Calculated properties

TiAlN$_{2}$ (space group I4$_{1}$/amd), bound C–vacancy pair, with the vacancy on the Ti site,, C coordinated by 1 N, one Al_Ti antisite, host N relaxed off their lattice sites by r²SCAN => closest C-N contact 1.38 angstrom, off-center displacement of C from the vacancy at the nearest ideal N site 0.70 angstrom, d(C–nearest vacant Al site) 4.3 angstrom